DFT-r2SCAN run on BaTeO₄ (Pbcn, #60) finished: electrons per atom (filled shells, Ba 5p) = 5.9, band centre from the valence band top (filled shells, Ba 5p) = -10.12 eV, electrons per atom (filled shells, Te 5s) = 0.7, band centre from the valence band top (filled shells, Te 5s) = -9.36 eV, electrons per atom (filled shells, Te 5p) = 1.3, band centre from the valence band top (filled shells, Te 5p) = -5.11 eV